First-principles data

crystal & space group & functional & average atomic basin volume of palladium from Bader analysis [Å3] & average atomic basin volume of silicon from Bader analysis [Å3] & average atomic basin volume of sulfur from Bader analysis [Å3] \\
\hline
PdSiS & Pca21 & r²SCAN & 18.1 & 11.5 & 19.8 \\